Computed values

compound; symmetry; case; theory; remark; energy ħω_pl of the lowest plasma resonance (highest-conductivity or mean polarisation) [eV]
monoclinic N3Sc2Zr; C2/m; -; r2SCAN, for the best-conducting or the mean polarisation; -; 2.02
tetragonal Ho4Mn3RuSi4; P-4m2; -; r2SCAN, for the best-conducting or the mean polarisation; above a zero of ε1 at 0.25 eV that is too damped to count; 16.23
orthorhombic Mg5Zn6; Cmmm; -; r2SCAN, for the best-conducting or the mean polarisation; -; 11.76
tetragonal CoFeZr4; I422; -; r2SCAN, for the best-conducting or the mean polarisation; above a zero of ε1 at 0.76 eV that is too damped to count; 17.11
monoclinic CuGa3Hf2; Cm; -; r2SCAN, for the best-conducting or the mean polarisation; above a zero of ε1 at 1.55 eV that is too damped to count; 16.35
monoclinic C3Cr2Ta2; C2/m; -; r2SCAN, for the best-conducting or the mean polarisation; above a zero of ε1 at 0.29 eV that is too damped to count; 23.01
hexagonal GePd2; -; -; r2SCAN, for the best-conducting or the mean polarisation; above a zero of ε1 at 1.05 eV that is too damped to count; 15.90
In3S4; P-43m; -; r2SCAN+rVV10, for the best-conducting or the mean polarisation; -; 1.28
HfTa3Si2; Fmm2; -; r2SCAN, for the best-conducting or the mean polarisation; above a zero of ε1 at 1.45 eV that is too damped to count; 20.63
TiAl3-type Ga3Ta; -; wavelength: 2880, thickness: 10; r2SCAN, for the best-conducting or the mean polarisation; above a zero of ε1 at 0.43 eV that is too damped to count; 16.04
NbCr2; P63/mmc; -; r2SCAN, for the best-conducting or the mean polarisation; above a zero of ε1 at 0.38 eV that is too damped to count; 10.40
cubic Ir2YZr3; Fd-3m; -; r2SCAN, for the best-conducting or the mean polarisation; above a zero of ε1 at 0.56 eV that is too damped to count; 13.55
hexagonal Be3Ni2Zr; P6/mmm; wavelength: 539, thickness: 10; r2SCAN+rVV10, for the best-conducting or the mean polarisation; above a zero of ε1 at 4.23 eV that is too damped to count; 18.37
beta-Ti3Au; Pm-3n; -; r2SCAN, for the best-conducting or the mean polarisation; above a zero of ε1 at 0.45 eV that is too damped to count; 13.78
CaAu2; Imma; -; r2SCAN+rVV10, for the best-conducting or the mean polarisation; above a zero of ε1 at 1.68 eV that is too damped to count; 8.23
orthorhombic GeLiPt; Pnma; -; r2SCAN, for the best-conducting or the mean polarisation; above a zero of ε1 at 4.59 eV that is too damped to count; 16.65